Formula; System; Method; Remark; Core-level Cu 2p3/2 binding energy (from the Fermi level, calibrated to one measured line) [eV]; Core-level Cu 2p3/2 binding-energy shift (relative to the substrate's own line) [eV]
pristine copper (111) substrate; "surface Cu atom (bonded to 9 Cu, and to Cl and Al of the adsorbate; 0.1 Å above the adsorbate-free surface's top heavy atom; one of 2 alike) beside intact adsorbed AlMeCl2, adsorption density 1.14 nm⁻²"; RPBE ΔSCF on r²SCAN+rVV10 geometries; its lab check passed, but had no case like this; 932.70; -0.11